Calculated properties

GGA-PBEsol predicts that a single Pt atom adsorbed on the Rh(111) surface at a biaxial tensile strain of 3% has a distance to the closest Rh atom at the transition state for the easiest surface hop of 2.45 Å, a height above the topmost atom of the clean surface at the saddle point of the lowest-barrier hop of 1.90 Å, a net atomic charge from Bader analysis at the saddle of the easiest hop of -0.24 e and an absolute Hirshfeld spin moment of the adatom at the saddle point of the easiest hop of 0.00 μB.